First-principles data

As measured, PbSe (Fm-3m) has a formation enthalpy of -102.9 kJ/mol (298 K).
Q: What does PET-MAD-S 1.6 (machine-learned potential) give for rock-salt lead selenide (space group Fm3̄m) (relaxed from the rocksalt structure) (remark: doubtful: it includes the strain energy of another functional's geometry)?
A: The formation energy from the elements is -0.7 eV atom⁻¹.

Q: What does SevenNet-l3i5 (machine-learned potential) give for Bi2RuTiO6 (space group P4/mmm)?
A: The formation energy from the elements is -1.4 eV atom⁻¹.

Task: estimate the PBE+D3(BJ) result for trigonal Ga₈SeS₇ (space group P3m1).
Answer: formation energy from the elements -0.7 eV atom⁻¹

Q: What does r²SCAN give for Sr2HfTiO6 (space group Amm2) (started as Cm)?
A: The formation energy from the elements is -3.5 eV atom⁻¹.

Task: estimate the PBE result for rhombohedral Ga₅In₂P₇ (space group R3m) (remark: doubtful: it includes the strain energy of another functional's geometry).
Answer: formation energy from the elements -0.3 eV atom⁻¹

Task: estimate the MACE-MPA-0 (machine-learned potential) result for tetragonal Cs₂SbNbO₆ (space group P4/mmm).
Answer: formation energy from the elements -1.9 eV atom⁻¹

Task: estimate the PBE+D3(BJ) result for trigonal magnesium germanium nitride (space group P3m1).
Answer: formation energy from the elements -0.6 eV atom⁻¹

Task: estimate the LDA result for orthorhombic GeSi₁₁ (space group Pmm2).
Answer: formation energy from the elements 0.0 eV atom⁻¹